PBE gives CsSbSe2 (P2/c, #13) a ⟨dNN⟩ (Cs site, 6-fold coordination) of 3.720 Å.